AuZnGa in #157 by rVV10 -> density of states within about 0.4 eV of the Fermi level 0.293 states/eV per atom